- ordered Sn₀.₇₅Ge₀.₂₅Se (Cm, #8), at p = 1 GPa: LC-ωPBE computed band gap 4.47 eV
- Li3AgCl4 (I-42m): SevenNet-0 (machine-learned potential) energy of formation -1.55 eV/atom
- Ru₅NiNb₄Ti₂ (I4/mmm, #139): optB86b-vdW (remark: doubtful: it includes the strain energy of another functional's geometry) energy of mixing from TiNb2Ru3 and TiNb2Ni3 in the P4/mmm structure -9.424 meV/atom
- InAlPAs (R3m), +3% biaxial strain in the (0001) plane, other dimensions held: r2SCAN mean distance to the nearest neighbour 2.472 Å, shortest distance from In to its first shell of neighbours 2.586 Å, longest distance from In to its first shell of neighbours 2.673 Å
- GaLi₂ (Cmcm, #63), +2% uniaxial deformation along [010]: r2SCAN longest distance from Ga to its first shell of neighbours 3.239 Å, mean transverse strain -0.435 %
- Ga₂InP₂As (I4̄m2, #119), (001) plane strained biaxially by +2.4%: BEEF-vdW computed band gap 0.26 eV
- NiO (R-3m), -0.75% uniaxial strain along [11-20]: PBEsol highest zone-centre vibration of the computed cell 431.6 cm⁻¹, largest spin moment on one atom 1.304 μB, energy relative to the unstrained cell 0.271 meV/atom, uniaxial stress, positive in tension -1.330 GPa; vs experimental value: unstrained NiO (rhombohedral, R-3m): ordered moment = 2 μB (for Ni, neutron diffraction)
- chalcopyrite CdSiP₂, under uniaxial strain of +1.5% in the [100] direction, other dimensions fixed: N12 (remark: without LO-TO splitting) top optical phonon 479 cm-1
- Sc₂Sr₃O₆ (I4/mmm, #139), fixed Sr₃Al₂O₆ cell: GW (G₀W₀@r2SCAN) computed smallest direct gap 4.012 eV
- Zn₃PdBa (I4mm, #107): PET-OMAD-S (machine-learned potential) energy of formation -0.32 eV/atom
- ordered InP₀.₄As₀.₄Sb₀.₂ (I4̄m2, #119): GFN1-xTB (tight binding) volume 28.6 Å³/atom
- ordered Sr₀.₅Ca₀.₅O₂ (C2, #5): r2SCAN+rVV10 computed band gap 3.51 eV
- Cd₂CaRb₂O₄ (C2/m, #12): r2SCAN mean electron mass 0.43 m_e
- ordered Cs₁.₅Rb₀.₅Te (P4̄m2, #115), fixed Cs₃RbSe₂ cell: HSE06 computed band gap 2.78 eV
- LiAgCaPbBr6 (R3): PBEsol mean electron mass 0.79 m_e
- ordered Hg₀.₅Zn₀.₅S₀.₅Te₀.₅ (I2₁2₁2₁, #24): PBEsol lowest optical phonon at the zone centre (negative if imaginary) 34.56 cm⁻¹, mean lattice thermal conductivity at 300 K 1.787 W/(m K), mean lattice thermal conductivity at 300 K with a single isotope of each element 1.803 W/(m K)
- GaSc₂N₃ (I4/mmm, #139), +2% biaxial strain in (001), no Poisson relaxation: MACE-MPA-0+D3(BJ) (machine-learned potential) energy relative to the unstrained cell 11.07 meV/atom, mean in-plane stress, positive in tension 7.723 GPa
- CaRbSbCl₆ (P312, #149): MACE-MPA-0+D3(BJ) (machine-learned potential) shear modulus (Hill average) 5.23 GPa, Young's modulus (Hill average) 13.80 GPa, elastic constant C11 28.63 GPa, elastic constant C12 16.70 GPa, elastic constant C13 10.66 GPa, elastic constant C33 9.79 GPa
- W₃As₄ (I4/mmm, #139): SevenNet-0 (machine-learned potential) (remark: doubtful: it relaxed to a cell whose proportions differ from the given one's by over 8%) energy of formation 0.02 eV/atom
- Ba2LuSbO6 (R-3m), on the lattice of Ba2LuBiO6: PBEsol lowest optical phonon at the zone centre (negative if imaginary) 23.84 cm⁻¹, mean electronic relative permittivity 4.451, long-wavelength refractive index (mean over directions) 2.110, birefringence (extraordinary less ordinary index) -0.003
- ordered Sn₀.₅Ge₀.₅O₂ (I4̄m2, #119), (001) plane strained biaxially by -2.4%: SG4 volume 11.9 Å³/atom
- ordered Ga₀.₇₅Al₀.₂₅As₀.₅Sb₀.₅ (Pmm2, #25): M06 computed smallest direct gap 1.465 eV
- SnNaH (P2₁/m, #11): HISS+SOC computed band gap 0.49 eV
- Hf2NiSi2 (Immm), on the lattice of Hf2PdSi2: r2SCAN+rVV10 density of states within about 0.2 eV of the Fermi level 0.655 states/eV per atom
- ordered Zn₁.₅Cd₀.₅GaPN₄ (P1, #1): SG4 mean electron mass 0.28 m_e
- Rh₂W (Cmcm, #63): PBEsol (remark: without LO-TO splitting) top optical phonon 250 cm-1
- RuLiO₃ (P2₁/m, #11): r2SCAN volume 11.5 Å³/atom
- PtPdW (Cmcm, #63): HSE06 computed band gap 0.00 eV
- YMgNO (P4/mmm, #123): LDA mean electron mass 0.23 m_e
- In₄HgP₄Se (R3m, #160): vdW-DF-C09 (remark: doubtful: it includes the strain energy of another functional's geometry) energy of formation -0.19 eV/atom
- CsHF (C2/m, #12), -1.5% uniaxial deformation along [100]: LDA (remark: doubtful: it relaxed to a cell whose proportions differ from the given one's by over 8%) computed smallest direct gap 5.983 eV
- delafossite AgAlO2 (R-3m), -2.25% uniaxial strain along [1-100], other dimensions held: r2SCAN energy relative to the unstrained cell 6.166 meV/atom, uniaxial stress, positive in tension -7.800 GPa